First-principles data

r²SCAN run on defect complex of an oxygen vacancy and an added fluorine atom near the a-Hf0.5Zr0.5O2/a-SiO2 heterointerface, 0.3 Å into the a-Hf0.5Zr0.5O2 from interface 1 (remark: one site in one model; includes a wider rearrangement of the stack; its depth differs with its charge; the same calculation in HSE06 missed its lab check) finished: transition level above valence band of amorphous Hf0.5Zr0.5O2 (+1/-1) = 3.20 eV